PdZrHfH2 [I4mm] | r2SCAN | magnetic moment 0.0 μB/atom
OsLuB4 [Cmmm] | r2SCAN | magnetic moment 0.0 μB/atom
GaCuSr [P-6m2] | r2SCAN | magnetic moment 0.0 μB/atom
RbBr2Cl [R3m] | r2SCAN | magnetic moment 0.0 μB/atom
AgC2O2 [C2/m] | r²SCAN+rVV10 | magnetic moment 0.0 μB/atom
WO2 [Pbcn] | r2SCAN | magnetic moment 0.0 μB/atom
Tl2SnAs2Se6 [P-3] | rev-vdW-DF2 | magnetic moment 0.0 μB/atom
YPd2Ga3 [P6/mmm] | r2SCAN | magnetic moment 0.0 μB/atom
Li2SbTe9 [P-3m1] | r²SCAN+rVV10 | magnetic moment 0.0 μB/atom
La2CaSe4 [I-42d] | r²SCAN+rVV10 | magnetic moment 0.0 μB/atom
Ti2CoCsO6 [P-31m] | r²SCAN+rVV10 | magnetic moment 0.0 μB/atom
Li2K2SiSe4 [Ibam] | r2SCAN | magnetic moment 0.0 μB/atom
M'-type TaTbO4 | r2SCAN (remark: 4f moments left out) | magnetic moment 0.0 μB/atom
Pd5Ti [Cmmm] | r2SCAN | magnetic moment 0.0 μB/atom
trigonal MoTl2O4 | r2SCAN | magnetic moment 0.0 μB/atom
Mg5SrAs4 [P2/m] | r²SCAN+rVV10 | magnetic moment 0.0 μB/atom
SbSI [C2/m] | r²SCAN+D4 | magnetic moment 0.0 μB/atom
Cs2TeO3 [P-3] | r²SCAN+rVV10 | magnetic moment 0.0 μB/atom
Bi2SnFr2 [Cccm] | r²SCAN+rVV10 | magnetic moment 0.0 μB/atom
BiNaCs2Cl6 [I4/m] | r²SCAN+rVV10 | magnetic moment 0.0 μB/atom
TaIn3Se2 [P-6m2] | PBEsol | magnetic moment 0.0 μB/atom
CuRb2Sb [Cmcm] | r²SCAN+rVV10 | magnetic moment 0.0 μB/atom
SnCuTlS3 [Cmcm] | r2SCAN | magnetic moment 0.0 μB/atom
PtIrO4 [Cmmm] | r2SCAN (remark: the magnetic order is undecided) | magnetic moment 0.0 μB/atom
hexagonal LaBr3 | r²SCAN+rVV10 | magnetic moment 0.0 μB/atom
Ba3KF6 [R-3m] | rev-vdW-DF2 | magnetic moment 0.0 μB/atom
GaMo2ScB4 [Pmmm] | r2SCAN | magnetic moment 0.0 μB/atom
AgNaSe [Pnma] | r²SCAN+rVV10 | magnetic moment 0.0 μB/atom
Cs6Ge3Br2Cl10 [Cm] | r²SCAN+rVV10 | magnetic moment 0.0 μB/atom
TlIrI6 [R-3] | rev-vdW-DF2 | magnetic moment 0.0 μB/atom
Bi2BaKO6 [Fm-3m] | r2SCAN | magnetic moment 0.0 μB/atom
AlH3 [P63/mmc] | HSE06+D3 | magnetic moment 0.0 μB/atom